## RbMgSb (P4/nmm)
HSE06 results
calculated band-gap energy: 1.64 eV

## Sb2STe2 (C2/m), in the In2STe2 lattice
LDA results
calculated band-gap energy: 0.00 eV